First-principles data

With r²SCAN with half a core hole, we obtain for an O atom (neighbours Ga at 1.83 Å (which has 4 O), Ga at 1.89 Å (4 O), Zn at 2.01 Å (4 O)) in amorphous In-Ga-Zn oxide (In:Ga:Zn = 1:3:2) (defect-free, quenched sample 4, 1 eV broadening, energy scale calibrated to ZnO's measured peak) (remark: not checked against measurements; a learned potential made the glass) an O K-edge absorption cross section at the 1st of 2 peaks of 1.34 Mb and an O K-edge XAS peak cross-section (peak 2 of 2) of 0.44 Mb.

With LAK with a full core hole on r²SCAN geometries, we obtain for an O atom (neighbours Zn at 1.93 Å (which has 5 O), In at 1.99 Å (5 O), In at 2.11 Å (6 O)) in a-In-Zn-O (cation ratio In:Zn = 1:1) (defect-free, quenched sample 3, 1 eV broadening, energy scale calibrated to ZnO's measured peak) (remark: not checked against measurements; a learned potential made the glass) an O K-edge absorption cross section at the 1st of 4 peaks of 0.75 Mb, an O K-edge XAS peak cross-section (peak 2 of 4) of 0.77 Mb, an O K-edge absorption cross section at the 3rd of 4 peaks of 0.55 Mb and a maximum cross-section of the 4th of 4 peaks in the O K-edge absorption spectrum of 0.40 Mb.

With LAK with a full core hole on r²SCAN geometries, we obtain for an O atom (of a hydroxyl; neighbours Zn at 1.96 Å (which has 4 O), In at 2.17 Å (6 O); H at 0.983 Å; 0.98 Å from the defect) at interstitial H (charge +1; as a hydroxyl; nearest metals Zn at 2.3 Å, Ga at 2.4 Å, In at 2.5 Å, In at 2.8 Å and Zn at 3.0 Å) in a-InGaZnO4 cooled at a rate of 3 × 10¹² K/s (1 eV broadening, energy scale calibrated to ZnO's measured peak) (remark: not checked against measurements; a learned potential made the glass; includes a lasting rearrangement of the glass) an O K-edge absorption cross section at the 1st of 2 peaks of 1.07 Mb and an O K-edge XAS peak cross-section (peak 2 of 2) of 1.58 Mb.

Calculations on an O atom (neighbours Zn at 1.93 Å (which has 4 O), Zn at 1.96 Å (5 O), In at 2.12 Å (5 O), Zn at 2.32 Å (5 O)) in amorphous mixed oxide of indium, gallium and zinc in the atomic proportions 4:2:3 (defect-free, quenched sample 4, 1 eV broadening, energy scale calibrated to ZnO's measured peak) with LAK with a full core hole on r²SCAN geometries (remark: not checked against measurements; a learned potential made the glass) yield an O K-edge absorption cross section at the 1st of 4 peaks of 0.81 Mb, an O K-edge XAS peak cross-section (peak 2 of 4) of 0.98 Mb, an O K-edge absorption cross section at the 3rd of 4 peaks of 0.69 Mb and a maximum cross-section of the 4th of 4 peaks in the O K-edge absorption spectrum of 0.56 Mb.

With LAK with a full core hole on r²SCAN geometries, we obtain for an O atom (neighbours In at 2.24 Å (which has 6 O), In at 2.28 Å (5 O), In at 2.32 Å (6 O), Zn at 2.32 Å (5 O), In at 2.38 Å (6 O)) in amorphous mixed oxide of indium, gallium and zinc in the atomic proportions 3:1:1 (defect-free, quenched sample 3, 1 eV broadening, energy scale calibrated to ZnO's measured peak) (remark: not checked against measurements; a learned potential made the glass) an O K-edge absorption cross section at the 1st of 2 peaks of 0.96 Mb and an O K-edge XAS peak cross-section (peak 2 of 2) of 0.88 Mb.

Calculations on an O atom (neighbours Ga at 1.87 Å (which has 4 O), Ga at 1.94 Å (5 O), In at 2.23 Å (7 O), In at 2.29 Å (6 O)) in a-In-Ga-O (cation ratio In:Ga = 1:1) (defect-free, quenched sample 4, 1 eV broadening, energy scale calibrated to ZnO's measured peak) with LAK with a full core hole on r²SCAN geometries (remark: not checked against measurements; a learned potential made the glass) yield an O K-edge absorption cross section at the 1st of 3 peaks of 1.33 Mb, an O K-edge XAS peak cross-section (peak 2 of 3) of 0.80 Mb and an O K-edge absorption cross section at the 3rd of 3 peaks of 0.43 Mb.

Calculations on an O atom (neighbours In at 2.10 Å (which has 6 O), In at 2.12 Å (6 O), In at 2.17 Å (6 O), In at 2.21 Å (5 O)) in a-In2O3 (defect-free, quenched sample 1, 1 eV broadening, energy scale calibrated to ZnO's measured peak) with r²SCAN with half a core hole (remark: not checked against measurements; a learned potential made the glass) yield an O K-edge absorption cross section at the 1st of 2 peaks of 1.16 Mb and an O K-edge XAS peak cross-section (peak 2 of 2) of 0.92 Mb.

Calculations on an O atom (neighbours Zn at 2.01 Å (which has 4 O), In at 2.14 Å (5 O), In at 2.23 Å (5 O), In at 2.32 Å (6 O)) in amorphous mixed oxide of indium, gallium and zinc in the atomic proportions 5:1:6 (defect-free, quenched sample 4, 1 eV broadening, energy scale calibrated to ZnO's measured peak) with r²SCAN with half a core hole (remark: not checked against measurements; a learned potential made the glass) yield an O K-edge absorption cross section at the 1st of 2 peaks of 1.00 Mb and an O K-edge XAS peak cross-section (peak 2 of 2) of 1.26 Mb.

Calculations on an O atom (neighbours Ga at 1.82 Å (which has 5 O), In at 2.06 Å (7 O), In at 2.10 Å (6 O)) in a-In-Ga-O (cation ratio In:Ga = 3:1) (defect-free, quenched sample 2, 1 eV broadening, energy scale calibrated to ZnO's measured peak) with LAK with a full core hole on r²SCAN geometries (remark: not checked against measurements; a learned potential made the glass) yield an O K-edge absorption cross section at the 1st of 2 peaks of 0.67 Mb and an O K-edge XAS peak cross-section (peak 2 of 2) of 0.83 Mb.

With LAK with a full core hole on r²SCAN geometries, we obtain for an O atom (neighbours Ga at 1.86 Å (which has 4 O), Zn at 1.98 Å (4 O), In at 2.19 Å (6 O), In at 2.21 Å (5 O); 3.99 Å from the defect) at an O vacancy (charge 0; the missing O was bonded to 3 In and 1 Zn; nearest metals In at 1.7 Å, In at 1.9 Å, Zn at 2.2 Å, In at 2.7 Å and In at 3.5 Å) in amorphous mixed oxide of indium, gallium and zinc in the atomic proportions 5:1:3 (1 eV broadening, energy scale calibrated to ZnO's measured peak) (remark: not checked against measurements; a learned potential made the glass) an O K-edge absorption cross section at the 1st of 2 peaks of 1.07 Mb and an O K-edge XAS peak cross-section (peak 2 of 2) of 0.49 Mb.

Calculations on an O atom (neighbours Ga at 1.83 Å (which has 4 O), Zn at 1.87 Å (4 O), Zn at 1.93 Å (4 O)) in amorphous mixed oxide of indium, gallium and zinc in the atomic proportions 1:1:2 (defect-free, quenched sample 4, 1 eV broadening, energy scale calibrated to ZnO's measured peak) with LAK with a full core hole on r²SCAN geometries (remark: not checked against measurements; a learned potential made the glass) yield an O K-edge absorption cross section at the 1st of 2 peaks of 1.12 Mb and an O K-edge XAS peak cross-section (peak 2 of 2) of 0.56 Mb.

Calculations on an O atom (neighbours Zn at 1.93 Å (which has 5 O), Zn at 1.95 Å (4 O), Zn at 1.97 Å (4 O)) in amorphous mixed oxide of indium, gallium and zinc in the atomic proportions 2:1:2 (defect-free, quenched sample 4, 1 eV broadening, energy scale calibrated to ZnO's measured peak) with r²SCAN with half a core hole (remark: not checked against measurements; a learned potential made the glass) yield an O K-edge absorption cross section at the 1st of 2 peaks of 1.35 Mb and an O K-edge XAS peak cross-section (peak 2 of 2) of 0.42 Mb.